Computed values

At the HISS level, RbLi2F3 (100) in I4/mmm (9.6 Å thick layer) shows a computed VBM–CBM gap of 8.5 eV.
According to DFT-HSE06, VCoNi2 in P4/mmm has a computed VBM–CBM gap of 0.0 eV.
At the r2SCAN+SOC level, Sc4Si3 in I-43d shows a D(E) averaged from about 0.4 eV below to about 0.4 eV above EF of 0.459 states/eV per atom.
At the DFT-r2SCAN level, Cd incorporated on the Bi sublattice (Cd(Bi)) (site 1 of 3) in Bi3InSe6 in P2_1/m (x_Cd = 16.7%) (remark: doubtful) shows a net μ_spin per cell of 0.397 μB and a largest atomic spin magnetic moment of 0.115 μB.